The neutral point defect V$_{\mathrm{Ca}}$ in trigonal CaMg$_{2}$PAs (P3m1) (45-atom cell) was studied in r2SCAN (remark: doubtful: the moment doesn't fit the electron count, so bands are partly filled on this k-mesh), where its net spin moment of the cell equals 1.246 μB and its largest spin moment on one atom equals 0.094 μB.
Within r2SCAN, the neutral point defect V$_{\mathrm{Rb}}$ (site 1 of 3) in monoclinic CsRb$_{3}$Cd$_{2}$Sn$_{2}$ (Pm) (32-atom cell) (remark: doubtful: the moment doesn't fit the electron count, so bands are partly filled on this k-mesh) is found to have a net spin moment of the cell of 0.751 μB and a largest spin moment on one atom of 0.148 μB.
Within PBEsol, the point defect Ga$_{\mathrm{Pb}}$ in orthorhombic BaPbHf$_{2}$O$_{6}$ (Amm2) (1 in 4) is found to have a net spin moment of the cell of 1 μB and a largest spin moment on one atom of 0.230 μB.
Ta substituting for Te in TeO3 (R-3c) (25% Ta) was studied in WC, where its net spin moment of the cell equals 0.954 μB and its largest spin moment on one atom equals 0.083 μB.
Within r2SCAN+rVV10, the point defect Ba$_{\mathrm{K}}$ in monoclinic K$_{2}$Li$_{2}$ThS$_{4}$ (C2/m) (1 in 8) (remark: doubtful: the moment doesn't fit the electron count, so bands are partly filled on this k-mesh) is found to have a net spin moment of the cell of 0.556 μB and a largest spin moment on one atom of 0.097 μB.
Within PBEsol, vanadium substituting for calcium in monoclinic CaAl$_{2}$O$_{4}$ (monocalcium aluminate) (P2$_{1}$/m) (1 in 4) is found to have a net spin moment of the cell of 3 μB and a largest spin moment on one atom of 2.354 μB.
Within PBEsol, As substituting for Zn (site 2 of 3) in 6H-ZnS (P63mc) (1 in 24) (remark: doubtful: the cell isn't fully relaxed) is found to have a net spin moment of the cell of 0.778 μB and a largest spin moment on one atom of 0.282 μB.
Within WC, the point defect Sn$_{\mathrm{In}}$ (site 4 of 8) in trigonal In$_{4}$P$_{3}$As (P3m1) (1 in 24) (remark: doubtful) is found to have a net spin moment of the cell of 0.224 μB and a largest spin moment on one atom of 0.027 μB.
Within r2SCAN+D4, the neutral point defect Sr$_{\mathrm{i}}$ in tetragonal Ba$_{4}$SrAu$_{2}$O$_{8}$ (I4/mmm) (30-atom cell) is found to have a net spin moment of the cell of 1.925 μB and a largest spin moment on one atom of 0.434 μB.
The neutral point defect V$_{\mathrm{F}}$ in hexagonal KCdCO$_{3}$F (P-6c2) (42-atom cell) was studied in MVS, where its net spin moment of the cell equals 1.01 μB and its largest spin moment on one atom equals 0.093 μB.
Within mBJ, W substituting for Sn in pyrite-type SnO2 (Pa-3) (1 in 8) (remark: doubtful: the moment doesn't fit the electron count, so bands are partly filled on this k-mesh) is found to have a net spin moment of the cell of 1.584 μB and a largest spin moment on one atom of 1.312 μB.
Within LDA, the neutral point defect Ge$_{\mathrm{Mn}}$ in cubic Mn$_{2}$GeS$_{4}$ (Fd-3m) (28-atom cell) (remark: doubtful: the result may owe much to the strain of another method's geometry) is found to have a net spin moment of the cell of 30.2 μB and a largest spin moment on one atom of 3.884 μB.